Computed values

Calculations on NbMo in #65 with LDA yield a density of states within about 0.2 eV of the Fermi level of 0.588 states/eV per atom and a mean Fermi velocity of 8.167 10⁵ m/s.